Computed values

When the (101̄0) Cu₄Hf₃Si₂ surface [P6̄2m] (5.4 Å thick) is calculated with DFT (r2SCAN), the DOS within ~0.2 eV of EF is 0.722 states/eV per atom. We ran DFT (r2SCAN) on the (112̄0) Ru₄Ti₃Zn surface [R3̄m] (10.7 Å thick) and found that its work function is 4.54 eV. When PdSe6Cl2 [P21/c] is calculated with HSE06+D3(BJ), the calculated max. energy gap near EF is 1.952 eV and the calculated E_LUMO − E_HOMO is 1.952 eV. We ran DFT (r2SCAN) on a neutral As vacancy defect (site 2 of 7) in Al₃As₇Ga₂In₂ [Cm] (56 atoms/cell) (remark: doubtful: the moment doesn't fit the electron count, so bands are partly filled on this k-mesh) and found that its net magnetic moment of the simulation cell (spin only) is 0.778 Bohr magnetons and its maximum local spin moment is 0.080 Bohr magnetons. When GaN₆Sc₂Y₃ [Cm] is calculated with hybrid DFT (HSE06), the cell length a is 14.46 Å, the unit-cell parameter b is 3.330 Å and the c is 6.716 Å. When the (001) surface of Cu4ZrS4 [I-42m] (10.7 Å film) is calculated with hybrid DFT (HSE06), the γ_surf is 0.19 J/m². When a neutral Re-on-W antisite in W2MoReS8 [Imm2] (24-atom cell) is calculated with r²SCAN+rVV10, the average outward breathing displacement of the defect's nearest neighbours is -0.013 Å. When the (001) surface of Zr2O [Pnnm] (9.6 Å film) is calculated with DFT (PBEsol), the calculated band gap Eg is 0.00 eV. We ran hybrid DFT (HSE06) on Cd substituting for Si (site 1 of 3) in BaSi2 [Pnma] (1 in 16) and found that its calculated max. energy gap near EF is 0.580 eV and its calculated E_LUMO − E_HOMO is 0.580 eV. In experiments on undoped BaSi2 (orthorhombic, BaSi2 type, Pnma), the band gap is 1.3 eV (300 K, indirect; one of two listed values). When InGaSe2 [P4/mmm] is calculated with HISS (remark: doubtful), the excess enthalpy over a mechanical mixture of Fm3̄m InSe and Fm3̄m GaSe is 5.491 meV per atom. When Al₅Co₂Hf [I4/mmm] is calculated with DFT (r2SCAN), the cell length a is 3.937 Å and the c is 14.57 Å. We ran DFT (r2SCAN) on As₆Ga₇P [Cm] and found that its cell length a is 17.36 Å, its unit-cell parameter b is 3.988 Å and its c is 9.758 Å. When a neutral Al vacancy defect (site 4 of 9) in Al₉NiPt₅ [P3m1] (vs. pure elements, 45 atoms/cell) is calculated with vdW-DF-C09 (remark: doubtful: it includes the strain energy of another functional's geometry), the ΔEf is 2.49 eV. We ran DFT (PBEsol) on a Ge dopant on an In site (site 1 of 2) in Al₂GaIn₃Sb₆ [P2] (1/6 substitution) and found that its calculated E_LUMO − E_HOMO is 0.000 eV. We ran SG4 on a neutral N vacancy (site 1 of 7) in Sc4In2AlN7 [Imm2] (28-atom cell, from the pure elements) and found that its ΔEf is 2.72 eV. When the (112̄0) AsLa₂P surface [R3̄m] (6.4 Å thick) is calculated with DFT (PBEsol), the work function is 3.35 eV. We ran PET-MAD-S 1.6 (machine-learned potential) on the (101) surface of Mg3RhAg2 [P4/mmm] (9.1 Å film) and found that its γ_surf is 1.37 J/m². When a 2D sheet of BiGeScTe₄ [R3m] (1L) is calculated with r²SCAN+rVV10 (remark: doubtful), the valence band maximum below the vacuum level is 6.01 eV. When La substituting for Ca in BaSrCa2Pt [P2/m] (1 in 12) is calculated with r²SCAN+D3(BJ)-ATM, the ΔE_sub is -0.06 eV. When the (100) InPd₂Th₂ surface [P4/mbm] (15.6 Å thick) is calculated with DFT (r2SCAN), the nearest-neighbor distance averaged over all atoms is 2.905 Å, the film thickness (nucleus to nucleus) is 14.10 Å and the shortest nearest-neighbor distance is 2.803 Å. We ran DFT-LDA on a Nb dopant on a Hf site in AlHf₄P [I422] (1/16 substitution) (remark: doubtful: it includes the strain energy of another functional's geometry) and found that its ΔE_sub is 0.19 eV. When Pb₂S₂SeSn [P1] is calculated with hybrid DFT (HSE06), the calculated max. energy gap near EF is 0.274 eV and the calculated E_LUMO − E_HOMO is 0.274 eV. When Fe substituting for Cr in V3Cr [P4/mmm] (1 in 8) is calculated with HISS, the DOS within ~0.4 eV of EF is 0.788 states/eV per atom. When the (10-11) surface of MgNi6Ge6 [P6/mmm] (3.8 Å film) is calculated with HISS, the DOS within ~0.2 eV of EF is 0.368 states/eV per atom. When Al₁₆Ru₇Ti₆ [Fm3̄m] is calculated with DFT (PBEsol), the DOS within ~0.4 eV of EF is 0.758 states/eV per atom. When the (100) surface of YFe2BSi [I4mm] (7.4 Å film) is calculated with DFT (r2SCAN), the nearest-neighbor distance averaged over all atoms is 2.257 Å, the film thickness (nucleus to nucleus) is 5.783 Å and the shortest nearest-neighbor distance is 2.099 Å. When the (001) Li₂O surface [Pnma] (14.6 Å thick) is calculated with HSE12s, the calculated smallest direct gap is 4.060 eV. We ran DFT (r2SCAN) on the (110) Al₅Rh₄Ta surface [P4/mmm] (8.3 Å thick) and found that its work function is 4.67 eV. When the (110) N₃NbTiZr surface [I4mm] (6.6 Å thick) is calculated with WC, the work function is 2.53 eV. When the (110) IrNi₄Sc₅ surface [P4/mmm] (6.6 Å thick) is calculated with vdW-DF2, the work function is 3.98 eV. When AuGeRhS₃Se [C2/m] is calculated with hybrid DFT (HSE06), the mean separation ⟨d⟩ between sulfur and its 4 closest neighbors is 2.401 Å and the mean separation ⟨d⟩ between selenium and its 4 closest neighbors is 2.541 Å. We ran DFT-LDA on the (010) Ni₃RhSi₂ surface [Pmc2₁] (20.7 Å thick) and found that its work function is 4.82 eV.